Computed values

- Ge(111) with one H on each top Ge atom, etch step (*Ge)2GeI2 + I2(g) → (*Ge)GeI3 + *GeI (I2 breaking the Ge-Ge back bond; once the site has reacted with 1 HI), 1.25 nm² cell: rev-vdW-DF2//r²SCAN+rVV10 (remark: not checked against measurements; a ligand bridges two atoms, which the equation doesn't show; other bonds change too) E(product) − E(separated reactants) 0.03 eV